## ordered Hf0.8Zr0.2C(110) surface [I4/mmm], 6.9 Å thick film
DFT-PBEsol results
vacuum work function: 4.0 eV

## Hf2CuGe(001) surface [P2_1/m], 14.0 Å thick film
HSEsol results
vacuum work function: 3.5 eV

## tantalum arsenide (TaAs) [P6_3/mmc], (11-20) slab, 10.0 Å thick film
DFT-PBEsol results
vacuum work function: 4.4 eV

## FeRh5Ga4(110) surface [P4/mmm], 4.2 Å thick film
AM05 results
vacuum work function: 4.6 eV

## MgCu2In(110) surface [Fm-3m], 8.9 Å thick film
DFT-r2SCAN results
remark: doubtful
vacuum work function: 4.1 eV

## W6Mo [I4/mmm], (001) surface, 11.0 Å film
r²SCAN+SOC results
vacuum work function: 4.1 eV

## Mg4IrCu2, (0001)-oriented film, film thickness ~14 Å, plane indexed on the ordered lattice
DFT-PBEsol results
vacuum work function: 3.4 eV

## CuIn2Sb2(001) surface [P2_1/c], 5.6 Å thick film
DFT-r2SCAN results
vacuum work function: 4.0 eV